{"formula": "Cu1 Ni1 Rh4", "sg": "P3m1, no. 156", "case": "uniaxially strained by -2.4% along [0001]", "xc": "PBEsol+DMFT", "largest lasting moment of a d shell in the paramagnet [μB]": 0.307, "largest instantaneous moment of a d shell [μB]": 1.310, "mass enhancement of the quasiparticles": 1.422}
{"formula": "K2Li2RhO4", "sg": "C2/m", "xc": "PBEsol+DMFT", "largest lasting moment of a d shell in the paramagnet [μB]": 0.749, "largest instantaneous moment of a d shell [μB]": 1.412}
{"formula": "Hg1 Ni7", "sg": "Fm3̄m, no. 225", "xc": "PBEsol+DMFT", "largest lasting moment of a d shell in the paramagnet [μB]": 0.312, "largest instantaneous moment of a d shell [μB]": 1.032, "mass enhancement of the quasiparticles": 2.370}
{"formula": "Ca2 Cl1 Cr1 O3", "sg": "P4/nmm, no. 129", "xc": "PBEsol+DMFT", "largest lasting moment of a d shell in the paramagnet [μB]": 2.863, "largest instantaneous moment of a d shell [μB]": 3.014}
{"formula": "Fe5InAl4", "sg": "P4/mmm", "xc": "PBEsol+DMFT", "largest lasting moment of a d shell in the paramagnet [μB]": 1.440, "largest instantaneous moment of a d shell [μB]": 2.090, "mass enhancement of the quasiparticles": 2.533}
{"formula": "F6 H1 Pd1", "sg": "C2/m, no. 12", "case": "(001) in-plane biaxial strain of +0.75%", "xc": "PBEsol+DMFT", "largest lasting moment of a d shell in the paramagnet [μB]": 0.579, "largest instantaneous moment of a d shell [μB]": 1.326}
{"formula": "Co1 Cr1 Pt6", "sg": "P4mm, no. 99", "case": "(001) in-plane biaxial strain of -1%", "xc": "PBEsol+DMFT", "largest lasting moment of a d shell in the paramagnet [μB]": 3.316, "largest instantaneous moment of a d shell [μB]": 3.615}
{"formula": "Co6 Hf1 Sc4 Ta1", "sg": "I4/mmm, no. 139", "xc": "PBEsol+DMFT", "largest lasting moment of a d shell in the paramagnet [μB]": 0.390, "largest instantaneous moment of a d shell [μB]": 1.466, "mass enhancement of the quasiparticles": 1.644}
{"formula": "Mn1 Te4 Ti1", "sg": "P3̄m1, no. 164", "xc": "PBEsol+DMFT", "largest lasting moment of a d shell in the paramagnet [μB]": 3.112, "largest instantaneous moment of a d shell [μB]": 3.344}
{"formula": "TaV2Ge2", "sg": "P4/mbm", "xc": "PBEsol+DMFT", "largest lasting moment of a d shell in the paramagnet [μB]": 0.281, "largest instantaneous moment of a d shell [μB]": 1.879, "mass enhancement of the quasiparticles": 1.256}
{"formula": "1T-niobium disulfide", "sg": "P3̄m1, no. 164", "case": "uniaxially strained by +2% along [112̄0]", "xc": "PBEsol+DMFT", "largest lasting moment of a d shell in the paramagnet [μB]": 0.165, "largest instantaneous moment of a d shell [μB]": 1.676, "mass enhancement of the quasiparticles": 1.119}
{"formula": "O6 Pd3 Zn1", "sg": "Cmmm, no. 65", "case": "uniaxially strained by -1.5% along [010]", "xc": "PBEsol+DMFT", "largest lasting moment of a d shell in the paramagnet [μB]": 0.024, "largest instantaneous moment of a d shell [μB]": 0.879}
{"formula": "Ga1 Mg2 Ni1 O6", "sg": "R3, no. 146", "case": "(0001) in-plane biaxial strain of -0.5%", "xc": "PBEsol+DMFT", "largest lasting moment of a d shell in the paramagnet [μB]": 0.071, "largest instantaneous moment of a d shell [μB]": 1.208, "mass enhancement of the quasiparticles": 1.048}
{"formula": "Pd5 S1", "sg": "C2/m, no. 12", "xc": "PBEsol+DMFT", "largest lasting moment of a d shell in the paramagnet [μB]": 0.054, "largest instantaneous moment of a d shell [μB]": 0.725, "mass enhancement of the quasiparticles": 1.110}
{"formula": "Ca1 Mn2 O5", "sg": "Pmmn, no. 59", "case": "uniaxially strained by +1% along [001]", "xc": "PBEsol+DMFT", "largest lasting moment of a d shell in the paramagnet [μB]": 2.882, "largest instantaneous moment of a d shell [μB]": 3.095}
{"formula": "Ni6Zn2N", "sg": "P4/mmm", "xc": "PBEsol+DMFT", "largest lasting moment of a d shell in the paramagnet [μB]": 0.221, "largest instantaneous moment of a d shell [μB]": 1.024, "mass enhancement of the quasiparticles": 1.752}
{"formula": "B2 Co1 O6 Sr2", "sg": "C2/m, no. 12", "xc": "PBEsol+DMFT", "largest lasting moment of a d shell in the paramagnet [μB]": 2.875, "largest instantaneous moment of a d shell [μB]": 2.898}
{"formula": "ordered Ba₀.₅Sr₀.₅RuO₃", "sg": "Imm2, no. 44", "case": "+1.5% [001] uniaxial strain, lateral dimensions fixed", "xc": "PBEsol+DMFT", "largest lasting moment of a d shell in the paramagnet [μB]": 1.182, "largest instantaneous moment of a d shell [μB]": 1.841, "mass enhancement of the quasiparticles": 2.459}
{"formula": "Co1 Hf6 Se2", "sg": "P6̄2m, no. 189", "case": "+2.4% [11̄00] uniaxial strain, lateral dimensions fixed", "xc": "PBEsol+DMFT", "largest lasting moment of a d shell in the paramagnet [μB]": 0.102, "largest instantaneous moment of a d shell [μB]": 1.440, "mass enhancement of the quasiparticles": 1.046}
{"formula": "L12 TiPd₃", "xc": "PBEsol+DMFT", "largest lasting moment of a d shell in the paramagnet [μB]": 0.198, "largest instantaneous moment of a d shell [μB]": 1.602, "mass enhancement of the quasiparticles": 1.220}
{"formula": "Co1 Fe1 Pt1", "sg": "P6₃/mmc, no. 194", "case": "at 4.5 GPa", "xc": "PBEsol+DMFT", "largest lasting moment of a d shell in the paramagnet [μB]": 2.476, "largest instantaneous moment of a d shell [μB]": 2.728}
{"formula": "Fe1 Ni4 Pt4", "sg": "I4/mmm, no. 139", "case": "-2.4% [100] uniaxial strain, lateral dimensions fixed", "xc": "PBEsol+DMFT", "largest lasting moment of a d shell in the paramagnet [μB]": 2.684, "largest instantaneous moment of a d shell [μB]": 2.882}
{"formula": "Cr1 Mo1 Sb4", "sg": "Cm, no. 8", "case": "(001) in-plane biaxial strain of +1.2%", "xc": "PBEsol+DMFT", "largest lasting moment of a d shell in the paramagnet [μB]": 2.695, "largest instantaneous moment of a d shell [μB]": 3.174}
{"formula": "cobalt", "sg": "Fm3̄m, no. 225", "case": "-3% [001] uniaxial strain, lateral dimensions fixed", "xc": "PBEsol+DMFT", "largest lasting moment of a d shell in the paramagnet [μB]": 0.597, "largest instantaneous moment of a d shell [μB]": 1.568, "mass enhancement of the quasiparticles": 1.980}
{"formula": "Al12 Nb1 Ti3", "sg": "Im3̄m, no. 229", "xc": "PBEsol+DMFT", "largest lasting moment of a d shell in the paramagnet [μB]": 0.180, "largest instantaneous moment of a d shell [μB]": 1.728, "mass enhancement of the quasiparticles": 1.121}
{"formula": "Fe1 Ir3 Ni2", "sg": "Cmmm, no. 65", "xc": "PBEsol+DMFT", "largest lasting moment of a d shell in the paramagnet [μB]": 1.992, "largest instantaneous moment of a d shell [μB]": 2.449}
{"formula": "Co2 Ni3 Pd3", "sg": "P2/m, no. 10", "xc": "PBEsol+DMFT", "largest lasting moment of a d shell in the paramagnet [μB]": 1.565, "largest instantaneous moment of a d shell [μB]": 1.881, "mass enhancement of the quasiparticles": 3.474}
{"formula": "Mn1 Ru4 Si3", "sg": "I4/mmm, no. 139", "xc": "PBEsol+DMFT", "largest lasting moment of a d shell in the paramagnet [μB]": 3.314, "largest instantaneous moment of a d shell [μB]": 3.525}
{"formula": "Ni5Pt3", "sg": "I-4m2", "xc": "PBEsol+DMFT", "largest lasting moment of a d shell in the paramagnet [μB]": 0.333, "largest instantaneous moment of a d shell [μB]": 1.060, "mass enhancement of the quasiparticles": 1.891}
{"formula": "Hf3 Ir2 Nb3 Ru4", "sg": "P4/mmm, no. 123", "case": "at the lattice parameters of Hf₃Zr₃Ru₄Ir₂", "xc": "PBEsol+DMFT", "largest lasting moment of a d shell in the paramagnet [μB]": 0.214, "largest instantaneous moment of a d shell [μB]": 1.738, "mass enhancement of the quasiparticles": 1.172}
{"formula": "Au2 Ni1 Sn4", "sg": "R3̄m, no. 166", "case": "at the lattice parameters of PdAu₂Sn₄", "xc": "PBEsol+DMFT", "largest lasting moment of a d shell in the paramagnet [μB]": 0.083, "largest instantaneous moment of a d shell [μB]": 0.966, "mass enhancement of the quasiparticles": 1.112}
{"formula": "Ag2 Cu2 Ni3", "sg": "C2/m, no. 12", "xc": "PBEsol+DMFT", "largest lasting moment of a d shell in the paramagnet [μB]": 0.290, "largest instantaneous moment of a d shell [μB]": 1.010, "mass enhancement of the quasiparticles": 2.115}